Crystal	Symmetry	Theory	Result	experimental value
TbAuZn	Pnma	DFT (PBE)	density 11.21 g/cc; decomposition energy (negative if stable) -28 meV atom⁻¹; DOS at the Fermi level 0.57 per eV per atom	-
nickel telluride (Ni2Te)	R-3m	r²SCAN+rVV10	density 7.80 g/cc; decomposition energy (negative if stable) 25 meV atom⁻¹; cohesive energy (E_coh) 4.22 eV/atom; DOS at the Fermi level 0.59 per eV per atom	-
potassium copper selenide (KCuSe)	P2_1/c	r²SCAN+rVV10	density 4.14 g/cc; cohesive energy (E_coh) 3.32 eV/atom	-
rubidium copper tantalum sulfide (Rb2CuTaS4)	Fddd	DFT (PBE)	density 3.79 g/cc; decomposition energy (negative if stable) -41 meV atom⁻¹; cohesive energy (E_coh) 4.30 eV/atom	-
Nb4WSi3	I4/mcm	DFT (r2SCAN)	density 8.50 g/cc; decomposition energy (negative if stable) -9 meV atom⁻¹; cohesive energy (E_coh) 6.60 eV/atom; DOS at the Fermi level 0.64 per eV per atom	-
rhombohedral Ir3Te8	-	DFT (r2SCAN)	density 9.66 g/cc; cohesive energy (E_coh) 3.88 eV/atom; DOS at the Fermi level 0.30 per eV per atom	-
sodium nickel iron oxide (NaNi2FeO6)	Cmcm	DFT (r2SCAN)	density 4.14 g/cc; decomposition energy (negative if stable) 42 meV atom⁻¹; cohesive energy (E_coh) 4.48 eV/atom; DOS at the Fermi level 0.36 per eV per atom	-
Be2SiO4	I-42d	DFT (PBE)	density 3.14 g/cc; decomposition energy (negative if stable) 81 meV atom⁻¹; cohesive energy (E_coh) 6.18 eV/atom	Be2SiO4 (phenazite, R-3): density 3 g/cm³ (298 K)
lead nickel oxide (Pb2Ni3O8)	C2/m	r²SCAN+U	density 6.97 g/cc; decomposition energy (negative if stable) 157 meV atom⁻¹	-
delafossite AgCrO2	R-3m	r²SCAN+U	density 6.62 g/cc; decomposition energy (negative if stable) -78 meV atom⁻¹	density 6850 kg/m³
Rb2ScBr3Cl2	Fmm2	DFT (PBE)	density 2.65 g/cc; decomposition energy (negative if stable) 31 meV atom⁻¹; cohesive energy (E_coh) 3.48 eV/atom	-
europium silver arsenide (EuAgAs)	P6_3/mmc	DFT (PBE)	density 7.75 g/cc; decomposition energy (negative if stable) 21 meV atom⁻¹; cohesive energy (E_coh) 3.27 eV/atom; DOS at the Fermi level 0.23 per eV per atom	density 7.76 g/cm³ (Ni2In type, single crystal, X-ray density, X-ray diffraction)
Na4LiF5	R-3m	DFT (r2SCAN)	density 2.85 g/cc; decomposition energy (negative if stable) 26 meV atom⁻¹; cohesive energy (E_coh) 4.00 eV/atom	-
zirconium molybdenum oxide (ZrMo2O8)	C2/m	r²SCAN+rVV10	density 4.35 g/cc; decomposition energy (negative if stable) 26 meV atom⁻¹; cohesive energy (E_coh) 6.25 eV/atom	ZrMo2O8 (monoclinic, C2/c): density 4.771 g/cm³ (powder, X-ray density, X-ray diffraction)
Np3Ga8	P6/mmm	DFT (r2SCAN)	density 8.68 g/cc; decomposition energy (negative if stable) 160 meV atom⁻¹; cohesive energy (E_coh) 3.60 eV/atom; DOS at the Fermi level 0.46 per eV per atom	-
Li4Sr3Si2N6	C2/m	DFT (r2SCAN)	density 3.91 g/cc; cohesive energy (E_coh) 4.39 eV/atom	-
orthorhombic BaCu2S2	-	DFT (r2SCAN)	density 5.67 g/cc; decomposition energy (negative if stable) 3 meV atom⁻¹; cohesive energy (E_coh) 4.27 eV/atom	-
manganese vanadium sulfide (Mn4VS8)	F-43m	DFT (r2SCAN)	density 3.55 g/cc; decomposition energy (negative if stable) 75 meV atom⁻¹; cohesive energy (E_coh) 4.04 eV/atom; DOS at the Fermi level 0.45 per eV per atom	-
niobium rhodium arsenide (Nb4Rh5As5)	I-4	DFT (r2SCAN)	density 8.10 g/cc; decomposition energy (negative if stable) 17 meV atom⁻¹; cohesive energy (E_coh) 5.45 eV/atom	-
intermetallic Rb3Au7	Cmmm	DFT (PBE)	density 9.48 g/cc; decomposition energy (negative if stable) -26 meV atom⁻¹; cohesive energy (E_coh) 2.65 eV/atom; DOS at the Fermi level 0.23 per eV per atom	-
MnIrAs	P-62m	r²SCAN+rVV10	density 11.79 g/cc; cohesive energy (E_coh) 5.04 eV/atom; DOS at the Fermi level 0.493 per eV per atom	-
intermetallic Lu6Ni2Sn	Immm	DFT (r2SCAN)	density 10.17 g/cc; cohesive energy (E_coh) 4.71 eV/atom; DOS at the Fermi level 0.64 per eV per atom	-
Sr4Mn3O9	Imm2	r²SCAN+U	density 5.19 g/cc; decomposition energy (negative if stable) 38 meV atom⁻¹	-
PbIBr	Pnma	r²SCAN+rVV10	density 7.00 g/cc; cohesive energy (E_coh) 2.90 eV/atom	-